{"formula": "CsRbPb2Cl6", "sg": "No. 123", "xc": "GGA-PBEsol", "energy of formation [eV/atom]": -1.52}
{"formula": "GaAl2P2Sb", "sg": "No. 156", "xc": "GGA-PBEsol", "volume [Å³/atom]": 23.1}
{"formula": "ordered InSe0.5S0.5", "sg": "No. 160", "case": "uniaxial strain ε = +1.5% along [0001]", "xc": "PBE+D3(BJ)", "volume [Å³/atom]": 28.1}
{"formula": "In5Al3N8", "sg": "C2/m", "case": "+0.5% biaxial strain in the (010) plane", "xc": "GGA-PBEsol", "hole mass (harmonic mean over directions) [m_e]": 0.683, "energy relative to the unstrained cell [meV/atom]": 0.676, "mean in-plane stress, positive in tension [GPa]": 2.139}
{"formula": "Cu2Ta2P3Cl3", "sg": "No. 38", "xc": "MACE-MPA-0 (machine-learned potential)", "energy of formation [eV/atom]": -0.45}
{"formula": "Al4PAs2Sb", "sg": "No. 25", "case": "cell parameters taken from Ga4PAs2Sb", "xc": "HSE06", "theoretical band gap [eV]": 1.31}
{"formula": "FePt2Ni", "sg": "No. 47", "case": "uniaxial strain ε = +2.4% along [001]", "xc": "GGA-PBEsol", "density of states within about 0.2 eV of the Fermi level [states/eV per atom]": 1.087, "mean Fermi velocity [10⁵ m/s]": 3.088, "spin polarisation near the Fermi level [%]": -28.61, "largest spin moment on one atom [μB]": 2.961, "energy relative to the unstrained cell [meV/atom]": 6.125, "uniaxial stress, positive in tension [GPa]": 5.941}
{"formula": "ε-FeSi", "case": "(111)-plane biaxial strain: -0.5%", "xc": "GGA-PBE", "volume [Å³/atom]": 10.9}
{"formula": "InSb", "sg": "No. 129", "case": "cell parameters taken from InBi", "xc": "PBE+D3(BJ)", "remark": "doubtful", "density of states within about 0.2 eV of the Fermi level [states/eV per atom]": 0.254, "mean Fermi velocity [10⁵ m/s]": 6.008}
{"formula": "Pt", "lab value": "C44 = 76.5 GPa (single crystal, 300 K)", "xc": "GGA-PBE", "elastic constant C44 [GPa]": 65.58}
{"formula": "Ti4CdAlC2", "sg": "No. 187", "xc": "r²SCAN", "density of states within about 0.2 eV of the Fermi level [states/eV per atom]": 0.464}
{"formula": "SmAlGe", "sg": "No. 109", "xc": "LDA", "density of states within about 0.2 eV of the Fermi level [states/eV per atom]": 3.647, "spin polarisation near the Fermi level [%]": 90.62, "largest spin moment on one atom [μB]": 5.413}
{"formula": "B2 YZn", "sg": "No. 221", "case": "(111)-plane biaxial strain: +1%", "xc": "GGA-PBEsol", "remark": "without LO-TO splitting", "top optical phonon [cm-1]": 148}
{"formula": "WMoS4", "case": "sheet, +0.75% biaxial strain in its plane", "xc": "CHGNet 0.3.0+D3(BJ) (machine-learned potential)", "energy relative to the unstrained cell [meV/atom]": 1.516, "mean in-plane stress, positive in tension [N/m]": 1.080}
{"formula": "CaLaAuSi3", "sg": "No. 38", "xc": "GGA-PBEsol", "remark": "doubtful: it includes the strain energy of another functional's geometry", "energy of formation [eV/atom]": -0.70}
{"formula": "Ca3BaO", "sg": "Pm-3m", "xc": "revPBE+D3(BJ)", "density of states within about 0.2 eV of the Fermi level [states/eV per atom]": 0.625, "shear modulus (Hill average) [GPa]": 7.60, "Young's modulus (Hill average) [GPa]": 20.77, "elastic constant C11 [GPa]": 26.84, "elastic constant C12 [GPa]": 25.39, "elastic constant C44 [GPa]": 21.99}